DFT results

Within r2SCAN, Rh3CaB2(11-20) surface (space group P6/mmm) (terminated by CaRhB2 over 2 Rh) is found to have an E_vac − EF of 3.29 eV.
Within r2SCAN, Sn3PtLa(131) surface (space group Cmmm) (terminated by PtSn3 over 2 La) is found to have an E_vac − EF of 3.89 eV.
Within r2SCAN, the (101) surface of SrIrIn4 (space group Pmma) (ending in half a plane of In over Sr) is found to have an E_vac − EF of 3.54 eV.
Within r2SCAN, IrFe3(110) surface (space group P4/mmm) (terminated by a half-occupied layer of Fe over FeIr) is found to have an E_vac − EF of 4.04 eV.
Within r2SCAN, Ga2Sr(10-11) surface (space group P6/mmm) (terminated by Ga over Sr) is found to have an E_vac − EF of 3.36 eV.
Within r2SCAN, the (10-14) surface of SmZnSn (space group P63/mmc) (ending in Zn over Sn, Sn, Zn and 4 Sm) is found to have an E_vac − EF of 4.04 eV.
The (100) surface of BaRuZn2Ga (space group P4/mmm) (ending in BaZn over RuZnGa) was studied in r2SCAN, where its E_vac − EF equals 3.10 eV.
Within r2SCAN+rVV10, the (001) surface of BaSrAs6 (space group Cm) (ending in Sr over 3 As) is found to have an E_vac − EF of 2.78 eV.
The (001) surface of CaPd2Si2 (space group I4/mmm) (ending in Si over 2 Pd) was studied in r2SCAN, where its E_vac − EF equals 4.60 eV.
Within r2SCAN, the (100) surface of Cu2HfIn (space group Fm-3m) (ending in 2 Cu over HfIn) is found to have an E_vac − EF of 4.50 eV.
CdCuPr(10-10) surface (space group P-62m) (terminated by a half-occupied layer of Cd over Cu) was studied in r2SCAN, where its E_vac − EF equals 3.64 eV.
The (111) surface of Ti2Ni (space group Fd-3m) (ending in 3 Ni over 3 Ti) was studied in r2SCAN, where its E_vac − EF equals 4.15 eV.